Simulation summary

r2SCAN+rVV10 predicts that single Cr adatom on a free-standing pristine 1T-PtSe$_2$ monolayer (at its most stable site) has a distance from the sheet's mid-plane of 0.48 Å, a Bader charge of Cr of 1.23 e, a Hirshfeld moment of Cr of 2.85 μB, a net spin moment of 2 μB, a shortest Cr-Se distance of 2.39 Å and a shortest Cr-Pt distance of 2.44 Å. r2SCAN+rVV10 gives single titanium atom on free-standing monolayer 1H-MoS$_2$ with O in place of both S atoms of one column (where the adatom comes to rest) (remark: this method missed its lab check) a distance from the sheet's mid-plane of 2.24 Å.